DFT results

Calculations on an In atom (bonded to 5 O; 3.54 Å from the defect) at an O vacancy holding two H (charge +2; as one H on metal and a hydroxyl; the missing O was bonded to 1 In and 3 Zn; nearest metals Zn at 1.9 Å, In at 1.9 Å, Zn at 2.0 Å, Zn at 3.1 Å and Zn at 3.2 Å) in a-InGaZnO4 at a low density of 4.75 g/cm³ with LAK on r²SCAN geometries (remark: such values missed their lab check, which had only other elements; a learned potential made the glass) yield a ¹¹⁵In quadrupolar coupling constant C_Q of 242 MHz.